Computed values

tetragonal B₄P₂BiSb [P-4m2] | PET-OMAD-S (machine-learned potential) | wavenumber of the lowest-lying optical phonon at the Brillouin zone centre (negative if imaginary): 82.39 cm^-1
tetragonal ordered In₀.₅Al₀.₅P [P-4m2], +3% biaxial strain in the (001) plane | WC | strain energy: 12.74 meV atom⁻¹ | mean in-plane normal stress in the tension-positive convention: 2.848 GPa